Simulation summary

Compound & Symmetry & Theory & Remark & Electronic DOS in a window of about ±0.2 eV centered on the Fermi energy [states/eV per atom] \\
\hline
Pb3NBi & Pm-3m & DFT-LDA & doubtful & 0.505 \\